| Crystal | Case | Functional | Remark | Specific resistance added to the clean boundary's [fΩ m²] | Specific resistance [fΩ m²] | Mean electron reflection probability [%] | Landauer conductance per area [×10¹⁵ S/m²] |
|---|---|---|---|---|---|---|---|
| Ru at the Σ3 (112)[1-10] symmetric tilt grain boundary in fcc Rh | substituting for Rh, 5.65 solute atoms per nm² | PBEsol + Landauer transport | the same calculation in r2SCAN missed its lab check on pure metals' clean boundaries; the solute hardly binds there; the solute's site lies off the boundary plane; may not be converged | 0.059 | 0.444 | 50.5 | 1.138 |